With optB88-vdW//r²SCAN+rVV10, we obtain for the reaction Hf(OtBu)4 → Hf(OtBu)3* + OtBu* (Hf(OtBu)4 = tetrakis(tert-butoxo)hafnium) at a full inhibitor layer of butanethiol (bound by BuSH → C4H9S* + ½ H2; 6.1 per nm²) on W(110) (clean surface) (1.48 nm² surface unit cell) (remark: not checked against measurements; a surface atom is drawn up, over an unknown barrier; from a constrained structure, not a true saddle) a transition-state energy (relative to the separated reactants) of 9.22 eV, an activation barrier (from the adsorbed state) of 10.14 eV and a shift of the transition-state energy by the inhibitor (inhibited less uninhibited surface, each at its best site) of 11.64 eV.
Calculations on the reaction Ru(acac)2(CO)2 → Ru(acac)(CO)2* + acac* (Ru(acac)2(CO)2 = bis(acetylacetonato)dicarbonylruthenium) on Cu(111) (clean surface) (1.48 nm² surface unit cell) with optB88-vdW//r²SCAN+rVV10 (remark: r2SCAN+rVV10 missed its lab check on barriers; a higher saddle may lie on the way) yield a transition-state energy (relative to the separated reactants) of -1.13 eV.
Calculations on the reaction O-H* + HfCl4 → O-HfCl3* + HCl at a full inhibitor layer of trichloro(propyl)silane (bound by Si(nPr)Cl3 + H* → SiC3H7Cl2* + HCl; 2.5 per nm²), less one molecule per cell, on OH-terminated amorphous HfO₂ (6.7 OH nm⁻²) (1.19 nm² surface unit cell) with rev-vdW-DF2//r²SCAN+rVV10 (remark: not checked against measurements; one patch of a glass that a learned potential made) yield a transition-state energy (relative to the separated reactants) of -0.62 eV, an activation barrier (from the adsorbed state) of 0.88 eV, a shift of the transition-state energy by the inhibitor (inhibited less uninhibited surface, each at its best site) of 0.70 eV, a reaction energy (from the separated reactants to the adsorbed products) of -0.93 eV and a reaction energy (from the separated reactants to the separated products) of -0.66 eV.
Calculations on the reaction HfCp(NMe2)3 → C11H22HfN3* + H* (by C-H scission; HfCp(NMe2)3 = (cyclopentadienyl)tris(dimethylamido)hafnium) at a full inhibitor layer of butyltrihydroxysilane (bound by Si(nBu)(OH)3 → SiC4H11O3* + ½ H2; 5.1 per nm²) on bare Ru(0001) (1.57 nm² cell) with optB88-vdW//r²SCAN+rVV10 (remark: not checked against measurements; from a constrained structure, not a true saddle) yield a transition-state energy (relative to the separated reactants) of 6.07 eV, an activation barrier (from the adsorbed state) of 7.02 eV and a shift of the transition-state energy by the inhibitor (inhibited less uninhibited surface, each at its best site) of 8.25 eV.
With optB88-vdW//r²SCAN+rVV10, we obtain for the reaction [CH3S]* + Mo(CO)6 → [CH3S]Mo(CO)5* + CO at a full inhibitor layer of methanethiol (bound by MeSH → CH3S* + ½ H2; 6.2 per nm²) on bare TiN(100) slab (1.78 nm² surface unit cell) (remark: not checked against measurements; from a constrained structure, not a true saddle) a transition-state energy (relative to the separated reactants) of 1.11 eV and an activation barrier (from the adsorbed state) of 1.62 eV.